According to HSE06 ΔSCF on r²SCAN geometries, an In atom (neighbours O at 2.06, 2.19, 2.27, 2.38 and 2.54 Å; H at 1.75 Å; nearest metal Zn at 3.09 Å; 1.75 Å from the defect) at interstitial H (charge -1; as H on metal; nearest metals In at 1.8 Å, Zn at 2.0 Å, Zn at 2.5 Å, Ga at 3.2 Å and Zn at 3.2 Å) in non-crystalline InGaZnO₄ formed by cooling at 270 kelvin per picosecond (remark: not checked against measurements; a learned potential made the glass; usually not the lowest form at this charge; includes a lasting rearrangement of the glass; without the cell's charged background, about 0.2 eV higher per unit of positive charge) has an In 3d core-level shift (CLS) from the mean In binding energy in the pristine film of -0.06 eV.